Computed values

| Compound | System | Functional | Remark | Result |
|---|---|---|---|---|
| t-Hf₀.₅Zr₀.₅O₂ (101) slab in vacuum (P42/nmc, 5 cation layers) | indexed on a 3.6 × 3.6 × 5.2 Å cell, Hf and Zr in alternate planes, at -3% biaxial strain, bare | r²SCAN+rVV10 | not checked against measurements; the k-mesh can miss a band edge | EA (bulk band edge, positive polar face) 2.45 eV; bulk-based EA of the negatively polarized surface 3.01 eV |
| free-standing α-Al₂O₃(011̄2) slab (corundum, R3̄c) with 8 cation layers | indexed on a 4.8 × 4.8 × 13.0 Å cell, at +2% biaxial strain, bare | one-shot HSE06 on r²SCAN+rVV10 orbitals and geometries | not checked against measurements; the k-mesh can miss a band edge | depth of the bulk conduction band minimum below the mean vacuum level of the two faces 0.29 eV |
| t-ZrO₂ (110) slab in vacuum (P42/nmc, 6 cation layers) | indexed on a 3.6 × 3.6 × 5.2 Å cell, at +3% biaxial strain, bare, held to its symmetry | r²SCAN+rVV10 | not checked against measurements; keeps its phase only while its symmetry is held; the k-mesh can miss a band edge | depth of the bulk conduction band minimum below the mean vacuum level of the two faces 3.35 eV |
| a free-standing (011) film of 8 cation layers cut from polar orthorhombic (Pca21) HfO2 | polar axis c, at +3% biaxial strain, with 1 × (OH⁻ added on the positive face and H⁺ added on the negative face) per 39 Å² cell | r²SCAN+rVV10 | not checked against measurements; sensitive to the arrangement of H; the k-mesh can miss a band edge | EA (bulk band edge, positive polar face) 2.68 eV; bulk-based EA of the negatively polarized surface 0.87 eV |